Mn2AlSb (P21, no. 4) was studied in LAK (remark: doubtful: it includes the strain energy of another functional's geometry), where its ΔHf equals 0.14 eV atom⁻¹. Nb4C2PS (P-6m2, no. 187) (+2.4% biaxial strain in the (0001) plane, other dimensions held) was studied in PW91, where its D(E) averaged from about 0.2 eV below to about 0.2 eV above EF equals 0.418 states/eV per atom. InBa2NbO6 (P4/mmm, no. 123) was studied in PBE0, where its calculated direct band gap equals 3.485 eV. Within PET-MAD-S 1.6 (machine-learned potential), PdAg3Cu2Sn2 (Pm, no. 6) (-0.5% biaxial strain in the (100) plane) is found to have a volume of 16.8 Å3/atom. Within PET-OMAD-S (machine-learned potential), RuCu2Al6 (I4/mmm, no. 139) (+3% biaxial strain in the (001) plane) is found to have a strain energy Es of 12.61 meV/atom and an average in-plane stress (σxx + σyy)/2 (tensile > 0) of 3.974 GPa. Ti6AlSiC4 (P-6m2) was studied in MACE-MPA-0 (machine-learned potential), where its volume equals 12.4 Å3/atom. Within SevenNet-l3i5 (machine-learned potential), CrFe2 (Fmmm, no. 69) (remark: doubtful: it relaxed to a cell whose proportions differ from the given one's by over 8%) is found to have an isotropic shear modulus μ (Hill approximation) of 52.22 GPa and a polycrystalline Young's modulus (Hill) of 137.0 GPa. Within MACE-MPA-0 (machine-learned potential), SrMnIn2 (I4/mmm, no. 139) (remark: not the ground state) is found to have a ΔHf of -0.01 eV atom⁻¹.